Formula & Space group & Case & Method & Remark & E$_{form}$ [eV] \\
\hline
SnClBr & Pnma, orthorhombic & neutral Cl$_\text{i}$ center, 24-atom supercell, referenced to the pure elements & DFT-HSE06 & doubtful: it includes the strain energy of another functional's geometry & 0.94 \\
InGa3Al2As6 & Pm & neutral As-on-Ga antisite (site 1 of 3), 48-atom cell, from the pure elements & optB88-vdW & doubtful: it includes the strain energy of another functional's geometry & 1.87 \\
Ta$_3$MoAs$_3$P & Cm, monoclinic & neutral V$_\text{Ta}$ center (site 1 of 3), 24-atom supercell, referenced to the pure elements & rev-vdW-DF2 & doubtful: it includes the strain energy of another functional's geometry & 2.17 \\
Fe14CoPt & Pm-3m & neutral Co-on-Fe antisite (site 1 of 3), 32-atom cell, from the pure elements & DFT-r2SCAN & - & -0.46 \\
Ca$_2$ZnNSb & P4/mmm, tetragonal & neutral Zn$_\text{Ca}$ center, 30-atom supercell, referenced to the pure elements & DFT-PBEsol & - & 2.82 \\
Sr$_2$MgAu$_4$Si$_3$ & P-4m2, tetragonal & neutral Au$_\text{i}$ center, 40-atom supercell, referenced to the pure elements & PET-OMat-S (machine-learned potential) & - & 1.14 \\
Pb2SnBr6 & R-3m & neutral Pb-on-Br antisite (site 2 of 3), 36-atom cell, from the pure elements & r²SCAN+rVV10 & - & 3.81 \\
ZrCuGa & P-6m2, hexagonal & neutral Cu$_\text{i}$ center, 36-atom supercell, referenced to the pure elements & DFT-r2SCAN & - & 0.80 \\
Ca2La2Ru & P4/mmm & neutral Ca vacancy (12-fold site), 30-atom cell, from the pure elements & WC & doubtful: it includes the strain energy of another functional's geometry & 1.40 \\
Si$_7$C$_3$ & I-4m2, tetragonal & neutral V$_\text{Si}$ center (site 2 of 4), supercell of 50 atoms, under carbon-rich conditions & PET-OMat-S (machine-learned potential) & - & -2.80 \\
ScZrCu$_{10}$ & Pmmm, orthorhombic & neutral V$_\text{Cu}$ center (site 1 of 5), 24-atom supercell, referenced to the pure elements & PET-OMAD-S (machine-learned potential) & - & 1.04 \\
HfZr$_3$O$_8$ & C222, orthorhombic & neutral V$_\text{O}$ center (site 3 of 3), 36-atom supercell, referenced to the pure elements & r²SCAN+D3(BJ) & doubtful: it includes the strain energy of another functional's geometry & 6.82 \\
BeCdSe$_2$ & I-42d, tetragonal & neutral V$_\text{Cd}$ center, 32-atom supercell, referenced to the pure elements & DFT-HSE06 & doubtful: it includes the strain energy of another functional's geometry & 3.52 \\
MoCu$_2$Al$_6$ & P-3m1, trigonal & neutral Cu$_\text{Mo}$ center, 36-atom supercell, referenced to the pure elements & DFT-PBEsol & - & -0.94 \\
Y$_2$MnS$_4$ & Cmc2$_1$, orthorhombic & neutral V$_\text{Y}$ center (7-fold site), 28-atom supercell, referenced to the pure elements & DFT (LDA) & not the ground state; doubtful: it includes the strain energy of another functional's geometry & 6.47 \\
YCu4P2 & P42/mnm & neutral Y vacancy, 28-atom cell, from the pure elements & N12 & doubtful: it includes the strain energy of another functional's geometry & 4.18 \\